optB88-vdW//r2SCAN+rVV10 gives the reaction O-H* + Ru(tmm)(CO)3 → O-Ru(CO)3(tmm·H)* (Ru(tmm)(CO)3 = tricarbonyl(trimethylenemethane)ruthenium) on amorphous SiO2 with a methylated surface, used as a model of SiOCH, having 2.8 Si-CH3 and 1.4 OH per square nanometer (1.45 nm² cell) (remark: not checked against measurements; one patch of a glass that a learned potential made; the slab may have a lower form) a reaction energy with the products still adsorbed, referenced to the separated reactants of -1.03 eV. LAK on r2SCAN geometries predicts that an O atom (neighbours Ga at 1.89 Å (which has 4 O), Ga at 1.96 Å (4 O), Ga at 2.01 Å (4 O); 1.77 Å from the defect) at an O vacancy (charge +2; the missing O was bonded to 2 Ga and 1 Zn; nearest metals Ga at 1.8 Å, Ga at 2.0 Å, Zn at 2.3 Å, Zn at 3.0 Å and Zn at 3.7 Å) in a-InGaZnO4 at a low density of 5.24 g/cm³ (remark: such values missed their lab check; a learned potential made the glass; includes a lasting rearrangement of the glass) has a ¹⁷O QCC (C_Q) of 6.04 MHz and an asymmetry parameter η of the electric field gradient tensor of 0.70. r2SCAN+rVV10//rev-vdW-DF2 predicts that the reaction NH* + O* → OH* + N* on Ru(10-15) (remark: the same calculation in rev-vdW-DF2 missed its lab check) has a reaction barrier referenced to the separately adsorbed reactants of 0.69 eV. LDA gives Mg-Ta co-doped wurtzite AlN with 4.17% Mg and 2.08% Ta on the cation sites (stress-free, one quasi-random Al45Mg2TaN48 cell) (remark: the same calculation in r2SCAN+rVV10 missed its lab check) an ε_xx^∞ (x ⊥ c) of 4.57 and an ion-clamped dielectric constant parallel to c of 4.83. r2SCAN+rVV10 predicts that the 180° (010) wall between ferroelectric domains of Pca21 orthorhombic ZrO2 (with the tetragonal pattern reversed and the polar layers in register, which is locally Pbca, at +1% biaxial strain across the polar axis) (remark: not checked against measurements) has a domain wall energy of -1 mJ/m², a domain-wall migration barrier for a one-step move of the whole wall, oxygen crossing the cation plane of 197.7 mJ/m², a field that removes the barrier for the whole wall to move at 0 K (with oxygen crossing the cation plane) of 12 MV/cm, a ΔP across the wall, with O crossing the cation plane of 135.7 μC cm⁻² and a wall-normal expansion of -4 pm. HSE06 (relaxed in HSE06) gives one Cl atom replacing one O atom in amorphous In-Ga oxide (In:Ga atomic ratio 2:1) (at an O site originally bonded to Ga at 1.90 Å, In at 2.14 Å, In at 2.20 Å, In at 2.43 Å, Fermi level at the conduction band minimum, against ½Cl2 and ½O2) (remark: a learned potential made the glass; not checked against measurements; one site in one model) a formation energy of the defect in the +1 charge state of 2.40 eV. PBEsol + SOC + Landauer transport predicts that the hcp Re(0001)/fcc Cu(111) interface (listed from the bottom up, matched at 13:16 surface cells, strained by up to 0.8%, each crystal's close-packed rows turned from the last one's by 14°) (remark: the same calculation in r2SCAN missed its lab check; an idealized interface) has a RA product of 1.69 fΩ m², an average electron reflection coefficient, incident from the bottom Re of 63.3 %, an average reflection probability R for electrons incident from the upper Cu side of 65.8 % and a Landauer conductance divided by cross-sectional area of 0.3810 ×10¹⁵ S/m². ωB97M-V/SMD//B3LYP-D4 predicts that the ninth intermediate in the aqueous cleavage of the Si-N bond of Si(NH2)3-NHSi(OH)3 (a cluster model of silicon nitride) by water (helped by H3PO4) (3 further explicit waters, etchant at 1 mol/L, associative path; at this point: adduct) has a Wiberg index of the scissile Si–N bond to the leaving group of 0.42, an IAO-derived charge of the silicon center of 1.74 e, a partial charge on the leaving nitrogen from intrinsic atomic orbital analysis of -0.96 e and a Wiberg bond index of the newly formed Si–O bond of 0.68. LAK ΔSCF on r2SCAN geometries predicts that an O atom (neighbours In at 2.16 Å (which has 5 O), In at 2.19 Å (5 O), In at 2.24 Å (5 O); 2.52 Å from the defect) at an O vacancy holding one H (charge -1; as H on metal; the missing O was bonded to 3 In; nearest metals In at 1.4 Å, In at 1.9 Å, In at 2.3 Å, In at 3.1 Å and In at 3.8 Å) in am-In2O3 (remark: not checked against measurements; a learned potential made the glass; metals trap two of the electrons, and in HSE06 such forms are almost never as stable as charge +1; without the cell's charged background, about 0.2 eV higher per unit of positive charge) has an O 1s XPS binding energy shift vs. the mean over O atoms in the defect-free film of -1.23 eV. harmonic transition-state theory on r2SCAN+rVV10//rev-vdW-DF2 gives CCN(a) → CN(a) + C(a), TaSi2(10-12), Si termination (remark: the same calculation in rev-vdW-DF2 missed its lab check on barriers; the surface itself rearranges) a log₁₀ of the forward rate constant k_f (s⁻¹) at 200 °C of -2.9, a log₁₀ of the forward rate constant k_f (s⁻¹) at 300 °C of -0.1, a log₁₀ of the forward rate constant k_f (s⁻¹) at 400 °C of 1.8 and a log10 of the reverse reaction rate per site in s⁻¹ at unit coverages and 300 °C of 6.3. RPBE//rev-vdW-DF2 predicts that the reaction NH* → H* + N* on Rh(111) precovered with 4.0 C per nm² (1.01 nm² cell) (remark: the layer rearranges into a higher form than its reference, and a lower one may exist) has an activation energy (E_a) relative to the adsorbed reactant state of 1.24 eV. r²SCAN gives an O atom (bonded to 2 In, 1 Ga and 1 Zn; 3.00 Å from the defect) at interstitial H (charge -1; as a hydroxyl; nearest metals Ga at 2.3 Å, In at 2.4 Å, Zn at 2.7 Å, In at 2.7 Å and Zn at 2.8 Å) in amorphous oxide with a metal composition of In:Ga:Zn = 2:1:2 (remark: not checked against measurements; a learned potential made the glass; it may ionize in a larger cell; metals trap two of the electrons, and in HSE06 such forms are almost never as stable as charge +1; without the cell's charged background, about 0.2 eV higher per unit of positive charge; with the core hole its sign may differ) an initial-state ΔBE(O 1s) vs. the O mean in the defect-free film of 0.69 eV and an O 1s binding energy shift without final-state effects, relative to the same atom in the absence of the defect of 0.10 eV. DLPNO-CCSD(T)/CBS//B3LYP-D4 plus ωB97M-V/SMD solvation gives the aqueous cleavage of the Si-O bond of Si(OSiH3)2(CH3)-OSiH3 (a cluster model of a low-k organosilicate) by water (3 further explicit waters, in pure water, associative path) (remark: this method missed its lab check) a maximum Gibbs energy rise from the reactants or any minimum to a later transition state at 25 °C of 128.6 kJ/mol and a log10 of the per-bond transition state theory rate in s⁻¹ at 25 °C in pure H2O of -9.7. DD-r2SCAN gives the B_Ga-Li_Ga complex in gallium(III) nitride (in its lowest form at each charge) (remark: not checked against measurements) a P_min (q = -1, E_F at VBM), lowest principal value of the elastic dipole tensor P_ij (P > 0 for expansion) of -15.5 eV, an elastic dipole tensor, middle principal component, q = -1, E_F at VBM, positive if the defect expands the lattice of -12.5 eV and a most positive principal value of the elastic dipole tensor for charge state -1, Fermi level pinned at the VBM (positive for an expansive defect) of -11.3 eV. LDA gives perovskite KTaO3 ((001) film at -1% biaxial strain, space group P4mm, pseudocubic axes a ≤ b) (remark: not checked against measurements; functionals disagree on how polar it is; the cell is polar, so this may be a frozen ferroelectric's response; the soft mode is very sensitive to the pseudopotentials) a polarization estimated from nominal ionic charges of 4.3 μC cm⁻². scalar-relativistic PBE0 predicts that a two-atom system of uncharged Ba and Lu in free space (lowest electronic state found, classical scattering by the repulsive part of the potential, by centre-of-mass energy) (remark: not checked against measurements) has a σ_MT(E = 100 eV) of 5.84 Å², a σ_MT(E = 300 eV) of 3.70 Å², a σ_MT(E = 1000 eV) of 2.10 Å² and a σ_MT(E = 3000 eV) of 1.18 Å².